First-principles data

ZnInF6 (R-3) | GGA-PBEsol | calculated bandgap 0.00 eV
Ca4YSe5 (I4/mmm), (110) surface, 11.6 Å film | HSE | electronic DOS in a window of about ±0.2 eV centered on the Fermi energy 0.142 states/eV per atom
GeBiSbTe4 (P2), neutral Sb-on-Ge antisite (6-fold site), 28-atom cell | HSE | calculated energy separation between the highest filled and lowest empty states 0.000 eV
AlCo2Zr2 (#127), neutral Co on the Al site, 30-atom cell | r²SCAN | average nearest-neighbor outward relaxation at the defect site -0.020 angstrom | largest displacement of a host atom 0.106 angstrom
Sn2BaO3 (#15), As substituting for O (site 2 of 2), 1 in 18 | GGA-PBEsol | calculated largest eigenvalue gap in the neighborhood of the Fermi level 0.628 eV | calculated energy separation between the highest filled and lowest empty states 0.000 eV
SnBaO3 (#140), N substituting for O (site 2 of 2), 1 in 18 | HLE16 | net μ_spin per cell 1.001 μ_B | max. atomic spin moment ms 0.723 μ_B
Sr2Au3Zn4Al (P-4m2), neutral Sr vacancy, 30-atom cell | AM05 | electronic DOS in a window of about ±0.4 eV centered on the Fermi energy 0.416 states/eV per atom
PtSn2S4Se2, neutral vacant Se site (next to 1 Pt and 2 Sn) in a sheet, 27-atom cell | GGA-PBEsol (remark: doubtful) | ionization potential (IP) 5.66 eV
ordered Bi2S1.5Se1.5 (#26) | GGA-PBEsol | cell parameter a 4.043 angstrom | lattice parameter b 11.18 angstrom | unit-cell parameter c 11.38 angstrom | theoretical density 7.545 g/cc | mean nearest-neighbor separation 2.740 angstrom | shortest interatomic distance 2.706 angstrom
RuMgAs (#129), neutral vacant Ru site, 24-atom cell, from the pure elements | SG4 (remark: doubtful: it includes the strain energy of another functional's geometry) | energy of formation 0.65 eV
TiBaF6 (#166) | GGA-PBEsol | formation energy per atom -3.69 eV per atom
Fr2WBr6 (Fm-3m), (111) surface, 6.2 Å film | BEEF-vdW | specific surface energy 0.12 J m⁻²
HfGeSi2O8 (#35) | TM | average electron effective mass 0.48 m0
Mn4TiSc (#216), neutral Ti on the Sc site, 24-atom cell | r²SCAN (remark: doubtful) | electronic DOS in a window of about ±0.4 eV centered on the Fermi energy 0.751 states/eV per atom | spin polarization near the Fermi level 38.78 % | net μ_spin per cell 14.73 μ_B | max. atomic spin moment ms 1.548 μ_B
Al6Co5Rh (#123), Zn substituting for Al (site 1 of 3), 1 in 24 | GGA-PBEsol | substitution energy E_sub 1.06 eV
MgPb2S2Se (P3m1), (11-20) surface, 4.1 Å film | WC | ionization potential (IP) 5.19 eV
ordered CsFe2Sb1.5P0.5 (#38) | HSE (remark: doubtful: it includes the strain energy of another functional's geometry) | formation energy per atom 0.07 eV per atom
TaNbSnO6 (Cm) | HSE (remark: doubtful: two programs disagree under PBEsol) | mean nearest-neighbor separation 1.903 angstrom
Nb2W2Ge3Si5 (Pmm2), Bi substituting for Ge (site 2 of 3), 1 in 6 | vdW-DF-cx | electronic DOS in a window of about ±0.4 eV centered on the Fermi energy 0.284 states/eV per atom
IrTiSc, thin film exposing the (001) face, about 8 Å thick (on the ordered crystal's own axes) | HSEsol | electronic DOS in a window of about ±0.2 eV centered on the Fermi energy 0.643 states/eV per atom
Ni5Ta (#12), (100) surface, 11.4 Å film | HSE | work function Φ 4.48 eV
Ga3V (#139), (100) surface, 5.5 Å film | LDA (remark: doubtful: the cell may not be fully relaxed) | net magnetization 0.16 Bohr magnetons per atom
Cu4AuRh (#216), neutral vacant Cu site, 24-atom cell | r²SCAN | average nearest-neighbor outward relaxation at the defect site -0.142 angstrom | largest displacement of a host atom 0.178 angstrom
rock salt RbBr, I substituting for Br, 1 in 16 | GGA-PBEsol | substitution energy E_sub 0.51 eV
Au5Ag2Al (Pbam) | PET-OMAD-S (machine-learned potential) | volume 16.6 Å^3/atom
ordered Ba0.5Sr0.5PdPb3 (#38) | LDA | electronic DOS in a window of about ±0.4 eV centered on the Fermi energy 0.396 states/eV per atom
V2NiF12 (#2), 2D sheet, 1 layer | rVV10 | max. atomic spin moment ms 1.683 μ_B
PdRhIr5Cr (#123) | PBEsol+DMFT | largest screened d-shell local moment in the paramagnetic phase 0.778 μ_B | largest instantaneous d-electron local moment 2.193 μ_B | quasiparticle mass renormalization 1.224
ZrTiSe4 (P2/m), As substituting for Se (next to 1 Ti and 2 Zr), 1 in 16 | HSE06+D3(BJ) (remark: doubtful: it includes the strain energy of another functional's geometry) | substitution energy E_sub 2.09 eV
ordered In0.8Ga0.2P0.2As0.8 (#8), (010) surface, 4.2 Å film | r²SCAN+rVV10 | ionization potential (IP) 5.39 eV
Mo3V2 (#166), (10-11) surface, 7.2 Å film | GGA-PBEsol | specific surface energy 3.45 J m⁻²
ZrCu2Te3 (#12) | r²SCAN+D3(BJ) | electronic DOS in a window of about ±0.4 eV centered on the Fermi energy 0.095 states/eV per atom